Calculated properties

HISS predicts that ordered Mg0.2Zn0.8Se0.4Te0.6 (I-4m2) (at the lattice parameters of MgCd4Se2Te3) has a calculated energy band gap of 1.89 eV.

DD-RSH-CAM gives SnPb5SiO8 (Imm2) a calculated energy band gap of 3.19 eV.